Calculated properties

- SrMg2Ti2O7 in Imm2, uniaxial strain ε = -3% along [100]: DFT-r2SCAN maximum distance from Mg to its first-shell neighbors 2.315 angstrom, average strain perpendicular to the loading direction 1.361 %
- SrAg2Se2 in P-3m1: DFT-HSE06 atomic volume 25.0 Å³/atom
- NaAlS2 in R-3m: DFT-HSE06 (remark: doubtful: the cell is unstable against strain in DFT) C11 105.4 GPa, C12 30.92 GPa, C13 15.80 GPa, C33 186.7 GPa, C44 -23.89 GPa
- HgAlSF in P3m1: PET-MAD-S 1.6+D3(BJ) (machine-learned potential) E_form -1.61 eV atom⁻¹
- BaLa2YRu in P4/mmm: MACE-MPA-0 (machine-learned potential) E_form -0.12 eV atom⁻¹
- Sr4As2BrI in R-3m: SevenNet-0 (machine-learned potential) E_form -1.55 eV atom⁻¹
- Ba2Au3Ga in Pmm2: DFT-HSE06 average DOS within approximately ±0.2 eV of the Fermi level 0.474 states/eV per atom, Voigt–Reuss–Hill shear modulus 17.32 GPa, polycrystalline Young's modulus (Hill) 45.99 GPa, Voigt-Reuss-Hill Poisson ratio ν_VRH 0.328, isotropic aggregate V_P 2.732 km s⁻¹, isotropic aggregate V_S 1.383 km s⁻¹
- Hf3SnC in Pm-3m: MS0 E_form -0.47 eV atom⁻¹
- Mg3Ir2RhGa3 in P-62m: vdW-DF-cx E_form -0.45 eV atom⁻¹
- H4PF in P-43m: DFT-r2SCAN atomic volume 8.7 Å³/atom
- NaAsS2 in Pm: DFT-PBEsol (remark: doubtful) orientationally averaged electronic relative permittivity ε_r,∞ 11.37, average lattice thermal conductivity at 300 K 2.591 W/mK, mean phonon thermal conductivity κ_ph at 300 K, excluding phonon-isotope scattering 2.597 W/mK, directionally averaged long-wavelength refractive index 3.372
- 1T-TaS2 in P-3m1, +2.4% biaxial strain in the (0001) plane: TM average DOS within approximately ±0.2 eV of the Fermi level 0.601 states/eV per atom, Fermi-surface average of v_F 4.698 10⁵ m/s
- Ti3MoAl4 in C2: MACE-MPA-0 (machine-learned potential) E_form -0.32 eV atom⁻¹
- HfCo4Pt in F-43m: SevenNet-l3i5 (machine-learned potential) (remark: without LO-TO splitting) highest Γ-point phonon frequency 365 cm^-1
- Rb2LiIrBr6 in P-3m1, (11-20) in-plane biaxial strain of -1.2%: DFT-r2SCAN perpendicular strain ε_⊥ along the (11-20) normal 0.561 %
- SrCaAl2Si2O8F2 in C2, (010) in-plane biaxial strain of -0.75%: DFT-r2SCAN maximum distance from Sr to its first-shell neighbors 2.622 angstrom, perpendicular strain ε_⊥ along the (010) normal 0.359 %
- In2Al5As4Bi3 in R3m: DFT-r2SCAN ρ_calc 5.426 g/cc, mean nearest-neighbor separation 2.560 angstrom, lattice constant a 4.295 angstrom, c-axis lattice parameter 74.20 angstrom, avg. NN distance at the Bi site (4 neighbors) 2.750 angstrom
- Fe2BiSbO8 in Immm, +2.4% uniaxial strain along [100], other dimensions held: DFT-HSE06 (remark: doubtful: two programs disagree under PBEsol) mean nearest-neighbor separation 2.015 angstrom, shortest bond length from Fe to its first coordination sphere 2.032 angstrom, maximum distance from Fe to its first-shell neighbors 2.053 angstrom
- PtNi in R-3m: CHGNet 0.3.0 (machine-learned potential) lowest zone-center optical phonon frequency (negative if imaginary) -35.66 cm^-1
- BaPt2Zn2 in I4/mmm: DFT-HSE06 E_form -0.71 eV atom⁻¹
- YCuGa2Al4 in P4/mmm: DFT-PBEsol average DOS within approximately ±0.2 eV of the Fermi level 0.294 states/eV per atom
- ZrTaZn in Imma, same cell size and shape as ZrTaAl: DFT-r2SCAN mean nearest-neighbor separation 2.837 angstrom, avg. NN distance at the Zn site (6 neighbors) 2.742 angstrom
- Zn2Sc3InO8 in R-3m: r²SCAN+D3(BJ)-ATM (remark: doubtful) reciprocal of the direction-averaged inverse hole effective mass 1.623 m_e
- Cd4HgS5 in R3m: DFT-r2SCAN CBM effective mass 0.12 m_e